Computed values

formula, space group, case, measured, theory, remark, result
wurtzite GaN, -, "Sr_Ga, net spin 1 μB at charge 0 and 0 μB at charge -1", -, r²SCAN, this method missed its lab check, E(0/1−) - E_VBM 0.36 eV; E_CBM - E(0/1−) 2.00 eV
3C-SiC, -, Zn_C, -, r2SCAN with HSE06 band edges, an unsure finite-size correction; a charge may not be stable, E(4+/3+) - E_VBM 0.40 eV; E_CBM - E(4+/3+) 1.82 eV; E(3+/2+) - E_VBM 0.60 eV; E_CBM - E(3+/2+) 1.63 eV
zirconium vacancy in free-standing single-layer 1T-ZrSe2, -, -, -, r2SCAN+rVV10+SOC, such values missed their lab check, E(2+/0) - E_VBM -0.42 eV; E_CBM - E(2+/0) 1.11 eV; position of the +2/0 defect transition level relative to E_vac -6.26 eV; E(0/2−) - E_VBM 0.54 eV; E_CBM - E(0/2−) 0.14 eV; position of the 0/-2 defect transition level relative to E_vac -5.29 eV
monoclinic As2Se3, #14, Ta_i, -, DD-RSH-CAM, "a lower state may be missing; spin-orbit coupling matters here, and is left out; less sure for a partly filled d or f shell; this method missed its lab check", E(4+/3+) - E_VBM 0.33 eV; E_CBM - E(4+/3+) 1.86 eV; E(3+/1+) - E_VBM 0.41 eV; E_CBM - E(3+/1+) 1.77 eV; E(1+/1−) - E_VBM 1.29 eV; E_CBM - E(1+/1−) 0.89 eV
N dopant at the O site of amorphous In-Ga-O with cation ratio In:Ga = 3:1, -, "at an O site originally bonded to Ga at 2.01 Å, In at 2.07 Å, In at 2.08 Å, In at 2.28 Å", -, r²SCAN, "a learned potential made the glass; not checked against measurements, and a related check on crystals missed; one site in one model", E(1+/1−) - E_VBM 0.81 eV
m-HfO2, -, "V_O–V_O, in its lowest form at each charge", -, DD-r2SCAN, the pair may not be bound; its two charges lie on unlike sites or axes; not checked against measurements, E(3+/2+) - E_VBM 3.96 eV; pressure coefficient of ε(+3/+2) − E_V 0 meV/GPa; pressure coefficient of E_C − ε(+3/+2) 8 meV/GPa
N on O's site in amorphous In-Ga-Zn oxide (In:Ga:Zn = 1:2:1), -, "at an O site originally bonded to Ga at 1.84 Å, Ga at 1.93 Å, In at 2.10 Å, Zn at 2.30 Å", -, HSE, "a learned potential made the glass; not checked against measurements, and a related check on crystals missed; one site in one model", E(1+/1−) - E_VBM 1.61 eV
α-quartz SiO2, P3221, "Cd on Si's site, net spin 0 μB at charge 0 and 1 μB at charge -1", -, r²SCAN, it has rearranged away from the named sites; this method missed its lab check, E(0/1−) - E_VBM 1.49 eV; E_CBM - E(0/1−) 5.11 eV
Ge on In's site in free-standing monolayer InSe, -, -, -, rev-vdW-DF2, such values missed their lab check, E(1+/0) - E_VBM 1.02 eV; E_CBM - E(1+/0) 0.44 eV; position of the +1/0 defect transition level relative to E_vac -5.13 eV; E(0/1−) - E_VBM 1.66 eV; E_CBM - E(0/1−) -0.20 eV; position of the 0/-1 defect transition level relative to E_vac -4.50 eV
cubic Y2O3, Ia-3, "Ge on Y's site, on the 8a site with 6 O neighbours at a mean 2.28 Å", -, G0W0 from r2SCAN + r2SCAN relaxation energies, the host's gap may be too narrow; not converged with the cell's size; not checked against measurements, E(1+/1−) - E_VBM 3.94 eV
zinc-blende InP, F-43m, interstitial Cu, -, r2SCAN+rVV10 with HSE06 band edges + a hydrogenic model with r2SCAN's band mass, a lower state may be missing; less sure for a partly filled d or f shell, E(1+/0) - E_VBM 1.41 eV; E_CBM - E(1+/0) 0.01 eV
ZrO2, #29, Si_i, -, HSE, a lower state may be missing; a charge may not be stable; the host's gap may be too narrow; this method missed its lab check, E(2+/1+) - E_VBM 4.29 eV; E_CBM - E(2+/1+) 1.24 eV; E(1+/0) - E_VBM 4.35 eV; E_CBM - E(1+/0) 1.18 eV
InGaZnO4, P2/m, "interstitial Ga, with its cations ordered, net spin 1 μB at charge +2 and 0 μB at charge +1, in a metastable form at charge +1", -, DD-r2SCAN, one charge is never the lowest (negative U); the same atoms are lower as another defect, E(2+/1+) - E_VBM 3.37 eV; E_CBM - E(2+/1+) 0.72 eV
Mg substituting for W in free-standing monolayer 2H-WS2, -, -, -, r2SCAN+rVV10+SOC, such values missed their lab check, E(1+/0) - E_VBM -0.16 eV; E_CBM - E(1+/0) 1.87 eV; position of the +1/0 defect transition level relative to E_vac -5.88 eV; E(0/1−) - E_VBM 0.83 eV; E_CBM - E(0/1−) 0.89 eV; position of the 0/-1 defect transition level relative to E_vac -4.90 eV
Si2ON2, #36, Ti_Si, -, r2SCAN with HSE06 band edges, less sure for a partly filled d or f shell; an unsure finite-size correction; a charge may not be stable; the host's gap may be too narrow; this method missed its lab check, E(2−/3−) - E_VBM 6.25 eV; E_CBM - E(2−/3−) 0.37 eV
P on B's site in free-standing monolayer h-BN, -, -, -, dielectric-dependent range-separated hybrid r2SCAN, such values missed their lab check, E(1+/0) - E_VBM 1.83 eV; position of the +1/0 defect transition level relative to E_vac -6.02 eV
α-quartz GeO2, #152, P_Ge, -, DD-RSH-CAM, a lower state may be missing; the host's gap may be too wide; this method missed its lab check, E(1+/1−) - E_VBM 7.81 eV; E_CBM - E(1+/1−) 0.85 eV
C, Fd-3m, interstitial H, -, HSE, the host's gap may be too narrow; not checked against measurements, E(1+/0) - E_VBM 1.54 eV; E_CBM - E(1+/0) 3.75 eV; E(0/1−) - E_VBM 3.91 eV; E_CBM - E(0/1−) 1.39 eV
Ge substituting for Mo in free-standing monolayer 2H-MoSe2, -, -, -, r2SCAN+rVV10+SOC, such values missed their lab check, E(1−/2−) - E_VBM 1.57 eV; E_CBM - E(1−/2−) -0.11 eV; position of the -1/-2 defect transition level relative to E_vac -3.91 eV
N on S's site in free-standing monolayer 1T-SnS2, -, -, -, dielectric-dependent range-separated hybrid r2SCAN, such values missed their lab check, E(0/1−) - E_VBM 2.15 eV; E_CBM - E(0/1−) 1.43 eV; position of the 0/-1 defect transition level relative to E_vac -5.88 eV
rhombohedral LaAlO3, #167, Pt_i, -, r2SCAN with HSE06 band edges, "a lower state may be missing; spin-orbit coupling matters here, and is left out; less sure for a partly filled d or f shell; r2SCAN misplaces the host's 4f levels; the host's gap may be too narrow", E(2+/0) - E_VBM 3.54 eV; E_CBM - E(2+/0) 1.78 eV
rhombohedral GeTe, -, Br_Te, -, HSE06 + a hydrogenic model with r2SCAN's band mass, "spin-orbit coupling matters here, and is left out; this method missed its lab check", E(1+/0) - E_VBM 0.73 eV; E_CBM - E(1+/0) 0.00 eV
ScAl7N8, Cm, "interstitial Cl, an ordered alloy", -, G0W0 from r2SCAN + r2SCAN relaxation energies, a lower state may be missing; not converged with the cell's size; a charge may not be stable; the host's gap may be too narrow; not checked against measurements, E(1+/0) - E_VBM 2.61 eV
Si-I, -, Ir_Si, "Si (Fd-3m): defect level below the conduction band 0.24 eV (for Ir, acceptor, substitutional, DLTS)", r2SCAN with HSE06 band edges, "not converged with the cell's size; spin-orbit coupling matters here, and is left out; less sure for a partly filled d or f shell; a charge may not be stable", E(0/1−) - E_VBM 1.07 eV; E_CBM - E(0/1−) 0.07 eV